Computed values

compound; symmetry; system; theory; remark; result
Ge8SiC; No. 44; -; DFT-LDA; -; N(E) within ~0.2 eV of E_F 0.051 states/eV per atom
SiSn; Cm; +1.5% uniaxial strain along [010]; PBE+SOC; -; N(E) within ~0.2 eV of E_F 0.066 states/eV per atom
Ti2FeS4; No. 12; -; DFT-LDA; -; N(E) within ~0.2 eV of E_F 0.526 states/eV per atom
ordered Sn0.5Ge0.5; No. 186; -2.4% uniaxial deformation along [0001]; PW91; -; "N(E) within ~0.2 eV of E_F 0.048 states/eV per atom; energy relative to the unstrained structure 5.555 meV atom⁻¹; axial stress under uniaxial loading (tensile positive) -2.457 GPa"
CuCo; No. 187; biaxially strained by +1.6% in the (10-10) plane, cell otherwise fixed; WC; -; "N(E) within ~0.2 eV of E_F 1.020 states/eV per atom; average Fermi velocity 3.220 10⁵ m/s; near-E_F spin polarization -65.92 %; largest atomic spin magnetic moment 1.671 Bohr magnetons"
zinc blende cupric oxide; -; -; DFT (PBEsol); -; "N(E) within ~0.2 eV of E_F 1.154 states/eV per atom; average Fermi velocity 2.818 10⁵ m/s"
MnMoTi2; No. 10; -; DFT (PBEsol); -; "N(E) within ~0.2 eV of E_F 1.149 states/eV per atom; average Fermi velocity 3.440 10⁵ m/s"
rock salt lanthanum monosulfide; -; -; DFT (PBE); -; "N(E) within ~0.2 eV of E_F 0.588 states/eV per atom; average Fermi velocity 6.781 10⁵ m/s"
NbCrCN; No. 160; -; PBE+D2; doubtful; "N(E) within ~0.2 eV of E_F 0.312 states/eV per atom; near-E_F spin polarization -22.71 %"
cubic Laves phase Cr2Nb; -; biaxially strained by +2% in the (111) plane, cell otherwise fixed; DFT (PBE); -; "N(E) within ~0.2 eV of E_F 1.130 states/eV per atom; energy relative to the unstrained structure 15.49 meV atom⁻¹; mean in-plane stress (negative in compression) 9.234 GPa"
In3Sr2As3; No. 99; -; DFT (PBEsol); doubtful; N(E) within ~0.2 eV of E_F 0.272 states/eV per atom
RhTbSi3; No. 107; -; DFT (PBEsol); -; "N(E) within ~0.2 eV of E_F 1.509 states/eV per atom; near-E_F spin polarization -80.83 %; largest atomic spin magnetic moment 5.814 Bohr magnetons"